Computed values

With r2SCAN meta-GGA, we obtain for Ca2CuPd2 (100) (Immm) (6.4 Å thick) an E_vac − EF of 3.36 eV. With MS0, we obtain for Cu5Mg (110) (C2/m) (10.0 Å thick) an E_vac − EF of 4.42 eV. With GGA-PBEsol, we obtain for a thin film exposing the (110) face of CuFe2Zr3 (thickness: approx. 9 Å) an E_vac − EF of 4.03 eV. Calculations on the (0001) surface of PtPd3Bi8 (R-3) (3.9 Å film) with r2SCAN meta-GGA (remark: doubtful) yield an E_vac − EF of 3.93 eV. With GGA-PBEsol, we obtain for Hf3In3Pd2 (10-10) (P-62m) (12.9 Å thick) an E_vac − EF of 4.19 eV. With r²SCAN+D3(BJ)+SOC, we obtain for LaRhSi (001) (P213) (6.3 Å thick) an E_vac − EF of 3.30 eV. Calculations on Ir7Rh3 (010) (C2/m) (3.8 Å thick) with r²SCAN+SOC yield an E_vac − EF of 5.51 eV. Calculations on Ga2Pd2ScY (11-20) (P-3m1) (6.6 Å thick) with HSE06 hybrid DFT yield an E_vac − EF of 3.89 eV. With DFT-LDA, we obtain for CHf5N4 (001) (I4/mmm) (11.3 Å thick) an E_vac − EF of 2.28 eV. With GGA-PBEsol, we obtain for Heusler GaNi2Sc (110) (4.2 Å thick) an E_vac − EF of 3.54 eV. With GGA-PBEsol, we obtain for B6MgSc2 (10-10) (P6/mmm) (14.0 Å thick) an E_vac − EF of 3.81 eV. Calculations on In4MnRh5 (110) (P4/mmm) (8.9 Å thick) with HSE06 hybrid DFT yield an E_vac − EF of 4.51 eV. With HSE06 hybrid DFT, we obtain for Al4Co2Ni (11-20) (R3m) (5.4 Å thick) an E_vac − EF of 4.16 eV. With GGA-PBEsol, we obtain for a thin film exposing the (100) face of Ga4LaTi2 (thickness ≈ 14 Å, indices referred to the ordered cell) an E_vac − EF of 4.36 eV. Calculations on a thin film exposing the (001) face of Hf2Ta3 (~9 Å thick ({433} of the parent cubic lattice), outermost Hf replaced by Ti) with HSE06 hybrid DFT yield an E_vac − EF of 3.63 eV. Calculations on Al3Ir (010) (Cmcm) (9.5 Å thick) with GGA-PBEsol yield an E_vac − EF of 4.49 eV.